Calculated properties

Formula	Case	Theory	Remark	Result
SiHOC(CH₃)(CHC(CH₃)(O)) adsorption on Si-terminated CoSi₂(111)	-	rev-vdW-DF2	-	shortest bond from adsorbate O to surface Si 1.73 Å; shortest bond from adsorbate C to surface Co 2.26 Å; shortest bond from adsorbate C to surface Si 1.94 Å; shortest bond from adsorbate Si to surface Co 2.21 Å; shortest bond from adsorbate Si to surface Si 2.50 Å; longest C-C bond length within the adsorbate 1.52 Å
atomic O adsorbed on bare NiSi(010), in the setting Pnma, whose b is the shortest axis	coverage 0.89 per nm²	RPBE	the thin slab distorts; the surface is metastable, as it has a lower form; a bond of the surface opens	shortest bond from adsorbate O to surface Si 1.73 Å